Computed values

r²SCAN+U gives triclinic Ag₄MgMo₂Te₈O₂₄ (space group P1, #1) a valence-band effective DOS at room temperature of 5.1e+20 cm^-3, a splitting between the top valence band and the next same-spin band of 0.32 eV and a depth of the opposite-spin valence-band top below the VBM of 0.07 eV. r²SCAN gives Sc3TiNi8 (space group R3m) an abs. cross section per particle volume (small sphere in water, 400–700 nm) of 16 μm²/μm³ and an abs. cross section per particle volume (small sphere in water, 700–1350 nm) of 2.9 μm²/μm³. r²SCAN+rVV10 gives orthorhombic KLiThS₃ (space group Cmcm, #63) a Li–S nearest-neighbor distance of 2.38 angstrom, a Th–S nearest-neighbor distance of 2.78 angstrom and a K–S nearest-neighbor distance of 3.22 angstrom. r²SCAN gives monoclinic Ca₂MgPtO₆ (space group C2/m, #12) a mean Bader effective charge QB of Ca of 1.62 e, a mean Bader effective charge QB of Mg of 1.76 e, a mean Bader effective charge QB of Pt of 1.97 e and a mean Bader effective charge QB of O of -1.16 e. r²SCAN gives orthorhombic Mg₁₄NiCu (space group Amm2, #38) an electric field gradient (EFG) Vzz at copper nuclei of -1.19 ×10²¹ V/m², an EFG asymmetry parameter η at the Cu site of 0.73, a magnitude of CQ(Cu) of 6.31 MHz and a highest Cu NQR frequency of 3.42 MHz. r²SCAN+U gives trigonal RbFeMo₂O₈ (rubidium iron molybdate) (space group P3̄m1, #164) a per-atom electron population of the occupied O(2p) states of 4.8 and a mean energy of the filled oxygen 2p states measured from the valence band edge of -1.86 eV. r²SCAN gives monoclinic Ca₈MgPt₂ (space group C2/m, #12) an unscreened plasma frequency of 2.65 eV, an rms Fermi velocity ⟨v_F²⟩^(1/2) of 3.31 ×10⁵ m/s, a bulk resistivity × electron mean free path of 25.4 ×10⁻¹⁶ Ω m², a smallest principal plasma frequency of 2.50 eV, a highest plasma frequency ωp in any direction of 2.86 eV and a resistivity–mean free path product along the best axis of 22.5 ×10⁻¹⁶ Ω m². r²SCAN gives tetragonal Ti₄FeIr₅ (space group P4/mmm, #123) an electric field gradient (EFG) Vzz at iron nuclei of -6.09 ×10²¹ V/m² and an EFG asymmetry parameter η at the Fe site of 0.00.